{"compound": "C3H6CrN2O6", "space_group": "P21/m", "method": "r²SCAN+rVV10", "lattice parameter a [angstrom]": 7.473, "cell parameter along the b axis [angstrom]": 6.350, "c lattice constant [angstrom]": 8.164, "mass density [g/cm³]": 2.023, "average nearest-neighbor distance ⟨dNN⟩ [angstrom]": 1.194, "interaxial angle β in the conventional cell [°]": 112.4}
{"compound": "TaWIr6", "space_group": "P-6m2", "system": "+2% (0001) biaxial strain", "method": "HSE06", "calculated energy band gap [eV]": 0.0}